compound  system  method  remark  electric field across the film thickness (negative when opposing the polarisation) [MV/cm]
Au(001)/P4mm-BaTiO3(001)/Au(001) junction in short circuit  16 cation planes thick, ending in TiO2 below and BaO above, fcc Au strained to fit the film, abrupt single-domain model, polarized toward the top interface, reached by spontaneous reversal from the opposite polarity  TASK on r²SCAN+rVV10 geometries  not checked against measurements; sensitive to the k-mesh; a band edge is near the Fermi level in r2SCAN+rVV10, so carriers may spill into the film  0.6
Pt(001)/P4mm-PbTiO3(001)/Pt(001) junction in short circuit  21 cation planes thick, ending in TiO2, fcc Pt strained to fit the film, abrupt single-domain model  RPBE on r²SCAN+rVV10 geometries  not checked against measurements; a band edge may be pinned at the Fermi level  -1.1